First-principles data

Compound; Case; Functional; Remark; Minimum energy thermochemically required for the reaction at 0 K [eV]
gas-phase dissociative ionization e⁻ + Ti(NH2)2(NMe2) → Ti(NH2)2⁺ + NMe2 + 2 e⁻; -; CCSD(T)//ωB97X-D3(BJ); not checked against measurements; 10.25
gas-phase ion-pair formation e⁻ + GeF4(OMe2) → GeF4⁻ + Me2O⁺ + e⁻; -; r2SCAN-D4//ωB97X-D3(BJ); not checked against measurements; 8.41
gas-phase ion-pair formation e⁻ + Mg(OH)(OMe) → Mg(OMe)⁺ + OH⁻ + e⁻; -; r2SCAN-D4//ωB97X-D3(BJ); not checked against measurements; 10.27
the gas-phase dissociative electron attachment e⁻ + Mo(EtCp)(CO) → Mo(EtCp)⁻ + CO; -; r2SCAN-D4//ωB97X-D3(BJ); not checked against measurements; 1.42
the gas-phase dissociative ionization e⁻ + PhPO3H2 → C6H6O3P (SMILES [O]P(=O)(O)c1ccccc1) + H⁺ + 2 e⁻; parent molecule: phenylphosphonic acid; r2SCAN-D4//ωB97X-D3(BJ); not checked against measurements; 18.02
gas-phase dissociative electron attachment e⁻ + ZrCp(NH2) → ZrCp + NH2⁻; -; B2GP-PLYP-D3(BJ)//ωB97X-D3(BJ); "not checked against measurements; a ground state's spin is unsure"; 3.88
electron-impact fragmentation of GeCl2Br2 gas into the cation GeClBr2⁺ and the atomic anion Cl⁻; -; r2SCAN-D4//ωB97X-D3(BJ); not checked against measurements; 8.34
gas-phase dissociative electron attachment e⁻ + WOCl4(SMe2) → WCl4(SMe2) + O⁻; -; PBE0-D3(BJ)//ωB97X-D3(BJ); not checked against measurements; 4.15
the gas-phase dissociative ionization e⁻ + SiH3(CF3) → SiH3 + CF3⁺ + 2 e⁻; -; ωB97M-V//ωB97X-D3(BJ); not checked against measurements; 12.63
the gas-phase ion-pair formation e⁻ + ZrCl3(NEtMe) → ZrCl2(NEtMe)⁺ (rearranged) + Cl⁻ + e⁻; -; ωB97M-V//ωB97X-D3(BJ); not checked against measurements; 8.03
the gas-phase dissociative electron attachment e⁻ + Ge(O)Me → GeMe + O⁻; -; PBE0-D3(BJ)//ωB97X-D3(BJ); not checked against measurements; 3.19
reaction RuCl(NH2)(g) + e⁻ → RuCl(g) + NH2⁻(g); -; B2GP-PLYP-D3(BJ)//ωB97X-D3(BJ); not checked against measurements; 2.40
gas-phase ion-pair formation e⁻ + Hf(NHMe)(OMe)3 → Hf(NHMe)(OMe)2⁺ + OCH3⁻ + e⁻; -; PBE0-D3(BJ)//ωB97X-D3(BJ); not checked against measurements; 9.28
reaction AlH2(PH3)(g) + e⁻ → AlH(PH3)⁻(g) + H(g); -; r2SCAN-D4//ωB97X-D3(BJ); not checked against measurements; 2.03
gas-phase dissociative ionization e⁻ + InH3(NCMe) → InH3⁺ (as loosely held pieces) + MeCN + 2 e⁻; NCMe: acetonitrile; B2GP-PLYP-D3(BJ)//ωB97X-D3(BJ); not checked against measurements; 10.04
gas-phase dissociative ionization e⁻ + YHEt2 → YHEt + C2H5⁺ + 2 e⁻; -; PBE0-D3(BJ)//ωB97X-D3(BJ); not checked against measurements; 10.88
CF3⁺ + FCO + 2e⁻ channel in electron ionization of gas-phase CF3COF; parent molecule: trifluoroacetyl fluoride; CCSD(T)//ωB97X-D3(BJ); -; 12.89
Lu(OH)2⁺ + OH + 2e⁻ channel in electron ionization of gas-phase Lu(OH)3; -; ωB97M-V//ωB97X-D3(BJ); not checked against measurements; 11.21
electron-impact fragmentation of CH2F2 gas into the cation CH2F⁺ and the atomic anion F⁻; -; r2SCAN-D4//ωB97X-D3(BJ); not checked against measurements; 10.90
TaO(OH)⁺ + OH + 2e⁻ channel in electron ionization of gas-phase TaO(OH)2; -; ωB97M-V//ωB97X-D3(BJ); not checked against measurements; 13.16
electron-impact fragmentation of TiClI gas into the cation TiCl⁺ and the atomic anion I⁻; -; ωB97M-V//ωB97X-D3(BJ); not checked against measurements; 7.51
the gas-phase dissociative electron attachment e⁻ + CrO2(OH)2 → CrO(OH)2 + O⁻; -; PBE0-D3(BJ)//ωB97X-D3(BJ); "not checked against measurements; the double hybrid and the other functionals disagree"; 2.64
ZrCl3⁺ formation from gas-phase ZrCl4 (e⁻ + ZrCl4 → ZrCl3⁺ + Cl + 2e⁻); -; CCSD(T)//ωB97X-D3(BJ); not checked against measurements; 12.77
gas-phase dissociative electron attachment e⁻ + Si(NMe2)(OH) → Si(NMe2) + OH⁻; -; CCSD(T)//ωB97X-D3(BJ); not checked against measurements; 3.36
the gas-phase dissociative ionization e⁻ + Co(SiH3)(CO)2 → Co(SiH3)(CO)⁺ + CO + 2 e⁻; -; r2SCAN-D4//ωB97X-D3(BJ); "not checked against measurements; a ground state's spin is unsure"; 8.80
dissociative electron ionisation of an isolated SeO molecule into Se⁺, neutral O and 2 outgoing electrons; -; CCSD(T)//ωB97X-D3(BJ); not checked against measurements; 13.88
the gas-phase dissociative electron attachment e⁻ + GaBr3(C2H4) → GaBr3⁻ + C2H4; -; B2GP-PLYP-D3(BJ)//ωB97X-D3(BJ); not checked against measurements; -1.55
SiH(NiPr2)⁺ formation from gas-phase SiH2(NiPr2) (e⁻ + SiH2(NiPr2) → SiH(NiPr2)⁺ + H + 2e⁻); -; ωB97M-V//ωB97X-D3(BJ); not checked against measurements; 9.77
gas-phase dissociative electron attachment e⁻ + LaEtCl2 → LaCl2 + C2H5⁻; -; B2GP-PLYP-D3(BJ)//ωB97X-D3(BJ); not checked against measurements; 2.99
reaction SOF3(g) + e⁻ → SOF2⁻(g) + F(g); -; CCSD(T)//ωB97X-D3(BJ); not checked against measurements; -0.21
reaction BH2(NH2)(g) + e⁻ → BH2(g) + NH2⁻(g); -; B2GP-PLYP-D3(BJ)//ωB97X-D3(BJ); not checked against measurements; 5.32
dissociative electron ionisation of an isolated AgS molecule into Ag⁺, neutral S and 2 outgoing electrons; -; B2GP-PLYP-D3(BJ)//ωB97X-D3(BJ); not checked against measurements; 9.77